Calculated properties

Q: What does rMS-RPBEl give for a neutral Mo-on-Ta antisite (site 3 of 3) in Ta5Mo3 (P4/mmm) (32-atom cell)?
A: The density of states within about 0.4 eV of the Fermi energy is 0.865 states/eV per atom.

Q: What does DFT-HSE06 give for the (100) tetragonal InGa2Sn surface (P4/nmm) (d_slab = 9.8 Å)?
A: The vacuum work function is 3.9 eV.

Task: estimate the DFT-r2SCAN result for a potassium atom occupying a strontium lattice site in orthorhombic CsSrCO3F (Amm2) (1 of 4 replaced).
Answer: M_tot per cell 0.999 μ_B and largest atomic spin magnetic moment 0.109 μ_B

Task: estimate the HISS result for tetragonal VN (I4_1md).
Answer: calculated smallest valence-to-conduction band gap at the same k-point 0.886 eV

Q: What does PET-OMAD-S+D3(BJ) (machine-learned potential) give for monoclinic Mg2SeBr2 (C2/m)?
A: The atomic volume is 23 Å³/atom.

Q: What does SOGGA give for the (0001) surface of Ba2NiF6 (P-3m1) (9.0 Å film) (remark: doubtful: it includes the strain energy of another functional's geometry)?
A: The specific surface energy is 0.4 J/m2.

Task: estimate the DFT (LDA) result for the (100) tetragonal Ni8In surface (I4/mmm) (d_slab = 7.6 Å).
Answer: calculated Eg 0.0 eV

Q: What does DFT-PBEsol give for Pb substituting for In (next to 6 Cu and 6 In) in CuIn (C2/m) (1 in 15)?
A: The density of states within about 0.4 eV of the Fermi energy is 0.270 states/eV per atom.

Task: estimate the Stillinger-Weber (force field) result for the (010) monoclinic Hg3Se2Te surface (Cc) (d_slab = 13.3 Å).
Answer: specific surface energy 0.5 J/m2

Task: estimate the DFT-HSE06 result for the (010) monoclinic KCl2 surface (C2/m) (d_slab = 8.7 Å).
Answer: specific surface energy 0.3 J/m2

Task: estimate the DFT (LDA) result for trigonal Sc3NiGa3Si2 (P31m).
Answer: density of states within about 0.4 eV of the Fermi energy 0.452 states/eV per atom

Task: estimate the DFT-r2SCAN result for an iridium atom occupying a silicon lattice site in epsilon-FeSi (doped with 25% iridium).
Answer: unit-cell parameter a 4.596 angstrom, ⟨d⟩ from the doped site to its 13 NNs 2.634 angstrom and change in cell volume per atom 13.55 %

Task: estimate the optPBE-vdW result for Zr5NbC6 (C2/m).
Answer: density of states within about 0.4 eV of the Fermi energy 0.208 states/eV per atom

Q: What does DFT-PBEsol give for the (001) tetragonal MgIn4Ga4 surface (I4/mmm) (d_slab = 9.4 Å)?
A: The specific surface energy is 0.5 J/m2.

Q: What does DFT-PBEsol give for an antimony atom occupying a selenium lattice site (site 2 of 3) in trigonal HfPt2S3Se3 (P3m1) (1 of 12 replaced) (remark: doubtful: it includes the strain energy of another functional's geometry)?
A: The substitutional energy is 2.2 eV.

Q: What does DFT-HSE06 give for the (100) tetragonal Zr2Rh2Ag surface (P4/mbm) (d_slab = 11.2 Å)?
A: The vacuum work function is 3.8 eV.

Task: estimate the DFT-PBEsol result for the (11-20) trigonal TlMnSbI6 surface (P312) (d_slab = 11.3 Å).
Answer: largest atomic spin magnetic moment 4.394 μ_B

Task: estimate the DFT-HSE06 result for rhombohedral Sc2BiSe (R-3m).
Answer: density of states within about 0.2 eV of the Fermi energy 0.406 states/eV per atom and mean carrier speed at the Fermi energy 5.492 10⁵ m/s

Task: estimate the HSE12 result for rhombohedral Mg2Cd3SeTe4 (R3m).
Answer: calculated Eg 1.7 eV

Task: estimate the DFT-HSE06 result for tetragonal AgCuGa4 (P4/mmm) (remark: doubtful: it includes the strain energy of another functional's geometry).
Answer: ΔEf 0.0 eV per atom

Q: What does DFT-PBEsol give for the (110) tetragonal VCu2 surface (I4/mmm) (d_slab = 8.8 Å)?
A: The density of states within about 0.2 eV of the Fermi energy is 0.900 states/eV per atom.

Q: What does DFT-PBEsol give for a tin atom occupying a silicon lattice site in monoclinic ordered Ge0.75Si0.25C (Pm) (1 of 4 replaced)?
A: The density of states within about 0.4 eV of the Fermi energy is 0.238 states/eV per atom.

Task: estimate the HISS result for a free-standing 2D crystal of rhombohedral HfSnPtSe6 (R3) (number of layers: 2).
Answer: ionization potential (IP) 6.5 eV

Q: What does HSE06+D3(BJ) give for a free-standing 2D crystal of monoclinic TaMo2Se6 (Cm) (layer count 1) (remark: doubtful: it includes the strain energy of another functional's geometry)?
A: The ΔEf is -0.6 eV per atom.